First-principles data

[r2SCAN ΔSCF] hafnon (HfSiO₄), V_Hf, charge 0, atom: Hf with 7 O at 1.97 to 2.23 Å, 3.7 Å from the defect (remark: such values missed their lab check, which had only other elements; the frozen core may make Hf's shifts 10 to 20% too large): E_B(Hf 4f) − E_B(Hf 4f, perfect crystal) = -0.31 eV, Hf 4f initial-state CLS vs. defect-free bulk = -0.39 eV, final-state contribution to the Hf 4f core-level shift relative to the perfect crystal = 0.08 eV
[r2SCAN ΔSCF] monoclinic HfO₂, F_O–F_O center, charge -2, on the O site with 3 Hf at 2.04 to 2.14 Å, atom: Hf with 5 O at 2.06 to 2.66 Å and 1 F at 2.25 Å, 1.8 Å from the defect (remark: such values missed their lab check, which had only other elements; the frozen core may make Hf's shifts 10 to 20% too large): E_B(Hf 4f) − E_B(Hf 4f, perfect crystal) = -2.20 eV, Hf 4f initial-state CLS vs. defect-free bulk = -1.15 eV, final-state contribution to the Hf 4f core-level shift relative to the perfect crystal = -1.05 eV